compound & space group & case & experiment & method & remark & result \\
\hline
Ba3Tm2Lu2O9 & R3 & temperature: 300 & - & hybrid DFT (HSE06) & - & lattice thermal conductivity in its best direction at 300 K by the Boltzmann equation in HSE06 1.74 W/(m K); mean lattice thermal conductivity with one isotope of each element at 300 K by the Boltzmann equation in HSE06 1.45 W/(m K); share of the heat-carrying phonons' scattering that is by four-phonon collisions at 300 K by the Boltzmann equation in HSE06 9.9 %; free path beyond which half of the heat is carried at 300 K by the Boltzmann equation in HSE06 5.7 nm; lattice thermal conductivity along a at 300 K by the Boltzmann equation in HSE06 1.30 W/(m K); lattice thermal conductivity along b at 300 K by the Boltzmann equation in HSE06 1.30 W/(m K) \\
ScZr2B6 & P6/mmm & - & - & DFT (r2SCAN) & - & magnetic moment 0.00 μB/atom \\
cubic ScCuSn & F-43m & - & - & DFT (r2SCAN) & - & volume 19.8 Å³/atom \\
tetragonal Sr3LaO4 & P4/mmm & temperature: 300 & - & Boltzmann equation in PET-MAD, on a structure that the potential relaxed and DFT didn't & without scattering by electrons; metallic, and in good metals electrons carry most of the heat; the lattice part leaves out scattering by electrons, so may be too high & lattice thermal conductivity along b at 300 K by the Boltzmann equation in a learned potential 6.44 W/(m K); lattice thermal conductivity along c at 300 K by the Boltzmann equation in a learned potential 7.04 W/(m K) \\
chalcopyrite BeSiAs2 & I-42d & - & - & r²SCAN+rVV10 & - & magnetic moment 0.00 μB/atom \\
LiSiB6 & Cmce & - & - & r²SCAN+rVV10 & - & magnetic moment 0.00 μB/atom \\
Ni5SbAs & P4/mmm & - & - & DFT (r2SCAN) & - & formation energy -0.17 eV/atom \\
rhombohedral CuBe4CoO6 & R-3m & - & - & r²SCAN+U & - & Young's modulus 301 GPa \\
monoclinic BPON2 & Cc & - & - & an optimally tuned hybrid (PBE-based) & - & calculated excess of the least direct gap over the band gap, by the optimally tuned hybrid 0.05 eV; tuned share of exact exchange at short range 30.0 %; spread of the Wannier function that it's tuned on 1.14 Å² \\
rhombohedral Cu(CO)(BF4) & R3m & - & - & the Bethe-Salpeter equation for an X-ray absorption spectrum (on r²SCAN's bands) & - & cross-section at the first peak of the O K edge by the Bethe-Salpeter equation 7.52 Mb \\
monoclinic Na3Ca4(N3)3F8 & C2/m & - & - & r²SCANh & - & static dielectric constant 5.7 \\
hexagonal lithium fluoride & P6_3/mmc & (0001) face & LiF (Fm-3m): ionisation energy 12.3 eV (approximate; called work function, vacuum level to valence band top) & DFT (r2SCAN) & - & ionization potential 8.29 eV \\